Calculated properties

Hg6S2Se3Te in P3m1, +1% biaxial strain in the (0001) plane | r2SCAN meta-GGA | volume 29.6 Å³ per atom
barium hydride in Fm-3m | GGA-PBE | static dielectric constant 11.1
GaBAsP in R3m, +1.5% [1-100] uniaxial strain | r2SCAN+rVV10 | calculated band gap 0.85 eV
SrCdAsI in Pmm2 | GGA-PBEsol | formation energy -0.73 eV per atom
GeSnO2 in P4mm | rVV10 | formation energy -1.32 eV per atom
Co2Ni3Si10 in Immm | SevenNet-l3i5 (machine-learned potential) | volume 13.0 Å³ per atom
GeSi2N4 in Pm, +1.2% biaxial strain parallel to (100) | GGA-PBE | lattice constant a 7.772 Å | lattice constant b 3.021 Å | lattice constant c 7.907 Å | density 3.829 g/cm³ | mean distance to the nearest neighbour 1.769 Å | shortest distance from N to its first shell of neighbours 1.734 Å
PtFeNi6 in Fm-3m, +1.5% (001) biaxial strain, out-of-plane dimension fixed | GGA-PBEsol (remark: doubtful) | energy relative to the unstrained cell 7.424 meV/atom
rock salt lead selenide, -0.8% biaxial strain parallel to (001) | HSE06 hybrid DFT | calculated band gap 0.83 eV [experiment: unstrained PbSe (cubic, Fm-3m): band gap 0.27 eV (300 K)]
Na3Eu3GaAs4 in P6_3mc | PBE+U | largest spin moment on one atom 6.750 μB
ReSSe in R3m, keeping the WSSe lattice | PBE+D3(BJ) | density of states within about 0.2 eV of the Fermi level 0.940 states/eV per atom | mean Fermi velocity 2.475 10⁵ m/s
MoVSe4, sheet, on the lattice of MoVS4 | GGA-PBEsol | mean distance to the nearest neighbour 2.449 Å | height between the outermost atoms 3.441 Å | mean distance from the Se site to its 3 nearest neighbours 2.471 Å
VNbCSi in R3m | GGA-PBEsol | formation energy -0.47 eV per atom
ZrWNbC3 in P3m1 | GGA-PBEsol | volume 11.2 Å³ per atom
Hf2SnSiO8 in P-1 | PET-OMat-S+D3(BJ) (machine-learned potential) | volume 11.2 Å³ per atom
α-NiS in P63/mmc, -1% biaxial strain in the (0001) plane | RPBE | lowest optical phonon at the zone centre (negative if imaginary) 94.81 cm⁻¹
SrBaPb2S6 in I-42m, under an applied pressure of 3 GPa | r2SCAN meta-GGA | calculated band gap 0.00 eV
rhombohedral potassium niobate | WC (remark: doubtful) | hole mass (harmonic mean over directions) 1.729 m_e
NaIO2F2 in Cmcm, +2.4% (010) biaxial strain, out-of-plane dimension fixed | DFT-LDA | calculated band gap 4.17 eV
InPb3 in Fm-3m | GGA-PBEsol (remark: doubtful) | mean Fermi velocity 9.134 10⁵ m/s
WMoO6 in P4mm | r2SCAN meta-GGA (remark: doubtful: it includes the strain energy of another functional's geometry) | formation energy -2.18 eV per atom
ScGaAlN3 in Imm2, +1% biaxial strain parallel to (001) | DFT-LDA | volume 9.6 Å³ per atom
AlBP2 in R3m | SCAN (remark: doubtful: it includes the strain energy of another functional's geometry) | formation energy -0.34 eV per atom
VAl3O6 in R3, +1% biaxial strain in the (0001) plane | GGA-PBE | largest spin moment on one atom 1.830 μB | energy relative to the unstrained cell 2.538 meV/atom | mean in-plane stress, positive in tension 4.730 GPa
rock-salt YAs in Fm-3m | GGA-PBEsol | density 5.721 g/cm³ | mean distance to the nearest neighbour 2.876 Å | lattice constant a 5.751 Å | mean distance from the Y site to its 6 nearest neighbours 2.876 Å [experiment: density 5.59 g/cm³ (298 K), a = 5.786 Å (NaCl type)]
InGa5AlSb7 in R3m | PET-MAD-S 1.6 (machine-learned potential) | lowest optical phonon at the zone centre (negative if imaginary) 24.61 cm⁻¹
CsRb2Fe2F7 in I4/mmm | PBE+U | largest spin moment on one atom 3.770 μB
Ba2SrTi3O9 in Amm2 | GGA-PBEsol | volume 12.4 Å³ per atom
trigonal tellurium, -3% biaxial strain parallel to (0001) | PBEsol+D3 | energy relative to the unstrained cell 11.38 meV/atom | mean in-plane stress, positive in tension -1.942 GPa
diniobium carbide in P-3m1, +2.4% biaxial strain parallel to (0001) | GGA-PBEsol | lowest optical phonon at the zone centre (negative if imaginary) 147.7 cm⁻¹
AgCu5Sn2 in Pm | optB88-vdW (remark: doubtful) | density of states within about 0.2 eV of the Fermi level 0.275 states/eV per atom
Ni4TiSiO8 in F-43m, +0.8% [001] uniaxial strain | GGA-PBEsol | net magnetic moment 0.57 μB per atom